First-principles data

[DFT-PBEsol] Ta5WCo4 (space group P4/mmm), keeping the Ta5WMo4 lattice: magnetic moment = 0.65 Bohr magnetons per atom
[MS-B86bl] PtNi5 (space group P-62m): magnetic moment = 0.66 Bohr magnetons per atom